First-principles data

rutile polymorph of TiO₂, P21/c film, (101) orientation, in-plane lattice interpolated 25% from unstrained toward RuO₂ / PBEsol (remark: not checked against measurements; its symmetry isn't settled) / strain energy referenced to the fully relaxed, stress-free cell 1.1 meV per formula unit / ⟨σ_∥⟩ (tension positive) -1.3 GPa / basal-parameter misfit strain imposed on the film plane (+ tensile, − compressive) -0.69 % / in-plane misfit strain from the c lattice constant (tensile positive) 1.31 %